Calculated properties

Q: What does r²SCAN+rVV10 give for Ti5Co4Pt [P4/mmm]?
A: The electronic density of states near the Fermi level (within about 0.2 eV) is 0.761 states/eV per atom, the near-E_F spin polarization is 34.24 % and the maximum spin magnetic moment on a single atom is 1.455 μ_B.

Task: estimate the rVV10 result for V2TiMoS8 [Pmm2].
Answer: lowest zone-center optical phonon frequency (negative if imaginary) 26.11 1/cm

Task: estimate the PET-OMat-S (machine-learned potential) result for SnGeSi8 [Imm2].
Answer: ΔH_f 0.06 eV atom⁻¹

Task: estimate the SevenNet-0 (machine-learned potential) result for Fe8Rh3Pt2Ni3 [Amm2] (remark: doubtful: it relaxed to a cell whose proportions differ from the given one's by over 8%).
Answer: ΔH_f -0.08 eV atom⁻¹